DFT results

Ag4AlGaB2S8 [C2] was studied in rSCAN (remark: doubtful: it includes the strain energy of another functional's geometry), where its mixing enthalpy with respect to I-4 Ag2GaBS4 and I-4 Ag2AlBS4 equals -0.003 meV atom⁻¹. Within r²SCAN, chalcopyrite MgSb2Sn is found to have an average volume per atom of 34.8 Å³ per atom. The (11-20) surface of YGa3Al2 [P-3m1] (9.0 Å film) was studied in vdW-DF-C09 (remark: doubtful: it includes the strain energy of another functional's geometry), where its γ_surf equals 1.24 J/m^2. Within revM06, the point defect Hg_{Ba}^0 in intermetallic RbBaHgBi [No. 216] (periodic cell with 32 atoms) (remark: doubtful) is found to have a calculated width of the largest electronic gap close to EF of 1.710 eV. Within HISS, the point defect Ag_{Mo} in β-molybdenum diboride (1-in-8 replacement) is found to have a density of states within about 0.4 eV of the Fermi energy of 0.210 states/eV per atom. Within HSE06, Li8Be4Sn3Ge [P-43m] is found to have a ρ of 3.845 g/cc, an avg. NN distance rNN of 2.591 Å, an a-axis length of 6.079 Å, a mean bond length at the Sn site for 8-fold coordination of 2.659 Å and a mean bond length at the Ge site for 8-fold coordination of 2.556 Å. The point defect Sr_{i}^0 in SrAg3Se3 (strontium silver selenide) [No. 148] (28-atom supercell, elemental reference states) was studied in r2SCAN+SOC (remark: doubtful: it includes the strain energy of another functional's geometry), where its formation energy E_f equals -5.73 eV. The point defect Hf_{Mo} in intermetallic Ti2Mo2Rh [No. 139] (1-in-10 replacement) was studied in WC (remark: doubtful: it includes the strain energy of another functional's geometry), where its energy of substitution equals 0.63 eV.